- Al3GaN4 [P3m1, no. 156]: r²SCAN conduction-band effective mass 0.28 m_e